{"compound": "tetragonal ordered PbTe0.5S0.5", "space_group": "P4/mmm, No. 123", "method": "B3PW91", "remark": "doubtful: it includes the strain energy of another functional's geometry", "alloy formation enthalpy from the Fm-3m parent compounds PbS and PbTe [meV/atom]": 90.97}
{"compound": "Pb4Te3S", "space_group": "Pm-3m", "method": "DFT-PBEsol", "remark": "doubtful: the cell and its end members may not have kept one structure", "alloy formation enthalpy from the Fm-3m parent compounds PbS and PbTe [meV/atom]": 61.46}